Calculated properties

| crystal | space group | case | method | mean NN distance [Å] | slab thickness d between the centres of the outermost atoms [Å] | minimum distance between any two atoms [Å] |
|---|---|---|---|---|---|---|
| CaLa2Ir | R-3m, No. 166 | (11-20) face, slab thickness = 8.3 Å | DFT-PBEsol | 2.982 | 6.104 | 2.695 |